{"compound": "MnPd4In3", "space_group": "No. 123", "method": "DFT (r2SCAN)", "manganese 3d density of states at the Fermi energy per eV per manganese atom": 0.29, "palladium 4d density of states at the Fermi energy per eV per palladium atom": 0.23, "indium 5s density of states at the Fermi energy per eV per indium atom": 0.079, "indium 5p density of states at the Fermi energy per eV per indium atom": 0.39}
{"compound": "C12H9FOS2", "space_group": "P21", "method": "r2SCAN+rVV10", "average volume per atom [Å^3/atom]": 10.7}
{"compound": "AgPdRhF6", "space_group": "No. 102", "method": "DFT (r2SCAN)", "valence-band hole effective mass within the ab plane [m_e]": 18, "c-axis hole mass mh,c [m_e]": 13}
{"compound": "Tl2Zr(AsO4)2", "space_group": "P-3", "method": "DFT (r2SCAN)", "n-type DOS effective mass [m_e]": 1.6, "effective density of states at the conduction band edge at 300 K [cm^-3]": 4.9e+19, "energy difference between the first and second conduction bands [eV]": 0.44, "effective mass of holes [m_e]": 3.3, "valence band DOS mass [m_e]": 8.0, "effective valence band density of states (300 K) [cm^-3]": 5.7e+20}